First-principles data

## RbCaCrCl6 [P-31c]
r2SCAN+U+rVV10 results
volume: 29.8 Å³/atom

## AlZn4Ba4 [P42/n]
r2SCAN results
formation energy: -0.12 eV/atom

## C8H8O2Se [P-1]
r2SCAN+rVV10 results
volume: 9.6 Å³/atom

## C8H7ClO2 [P21/c]
HSE06 results
calculated band gap: 5.28 eV

## BiBa4SbN [I4mm]
r2SCAN+rVV10 results
states at the Fermi level: 0.45 per eV per atom

## Ga3Ir3Ni [Cmmm]
r2SCAN results
net magnetic moment: 0.11 μB/atom

## ZnY3C [Pnma]
r2SCAN results
resistivity times mean free path along worst axis: 55.6 ×10⁻¹⁶ Ω m²

## CaSr5 [Pmmn]
r2SCAN results
states at the Fermi level: 0.87 per eV per atom

## PtB [P-1]
r2SCAN results
nearest neighbours (B–B): 1.94 Å
nearest neighbours (Pt–B): 2.19 Å

## Nb2AuS6 [C2/m]
r2SCAN+rVV10 results
permittivity at 633 nm (ε1): 11
permittivity at 633 nm (ε2): 5.5

## PaTl4Se4 [C2/m]
r2SCAN+rVV10 results
largest spin moment within a sphere: 0.97 μB

## InMn2NaBr6 [C2/c]
r2SCAN+U+rVV10 results
field gradient Vzz (Na): -0.57 ×10²¹ V/m²
field gradient's asymmetry (Na): 0.09
quadrupole coupling size (Na): 1.44 MHz
highest NQR line (Na): 0.720 MHz
field gradient Vzz (Mn): 2.38 ×10²¹ V/m²
field gradient's asymmetry (Mn): 0.64

## Pt2NiCo [P4/mmm]
r2SCAN results
log moment slope with log volume: 0.64
hydrostatic bulk modulus: 229 GPa

## ZnRh2YCa [Imm2]
r2SCAN results
remark: metallic, and in good metals electrons carry most of the heat
bulk over shear modulus: 2.78
longitudinal sound speed: 4.62 km/s
transverse sound speed: 2.28 km/s
mean sound speed: 2.56 km/s
Debye temperature: 282 K
minimum lattice thermal conductivity: 0.70 W/(m K)

## ZnAu11Sr [C2/m]
r2SCAN results
colour CIELAB (L*): 84
colour CIELAB (a*): 3
colour CIELAB (b*): 14
colour CIELAB (C*): 14

## Mo2Ta5 [C2/m]
r2SCAN results
electrons per atom (filled shells, Ta 5d): 3.9
band centre from the Fermi level (filled shells, Ta 5d): -1.96 eV
electrons per atom (filled shells, Mo 4d): 5.4
band centre from the Fermi level (filled shells, Mo 4d): -1.99 eV

## AuFr3S2 [R-3c]
r2SCAN+rVV10 results
electron mass (in the ab plane): 0.56 m_e
electron mass (along c): 0.30 m_e

## MnZr5Sb2 [I4/mcm]
r2SCAN results
nearest neighbours (Mn–Mn): 2.76 Å
nearest neighbours (Zr–Zr): 2.76 Å
nearest neighbours (Zr–Mn): 2.87 Å
nearest neighbours (Zr–Sb): 2.92 Å

## InRh2Ca2 [C2/c]
r2SCAN results
reflectance (450 nm): 53 %
reflectance (550 nm): 53 %
reflectance (633 nm): 53 %
reflectance (650 nm): 53 %

## Sc3AsSe2 [C2/m]
r2SCAN results
states at the Fermi level: 0.49 per eV per atom

## FeCoCl4 [P-42c]
r2SCAN+U+rVV10 results
other spins edge below the valence band top: 0.66 eV
other spins edge above the conduction band bottom: 0.27 eV

## MgV2Se4 [C2/m]
r2SCAN results
formation energy: -1.13 eV/atom

## Pd2Gd2O5 [P42/m]
r2SCAN shifted to the HSE06 gap results
refractive index at 589 nm (across c): 2.49
refractive index at 589 nm (along c): 2.74

## Co4Ca3O9 [P1]
r2SCAN+U results
nearest neighbours (Co–O): 1.76 Å
nearest neighbours (Ca–O): 2.27 Å